Simulation summary

1. diffusion of Co along the (11-24)[1-100] symmetric tilt GB in hcp Ru: PBEsol (remark: the same calculation in r2SCAN missed its lab check) segregation energy from its most stable site in bulk Ru (negative if bound) -0.36 eV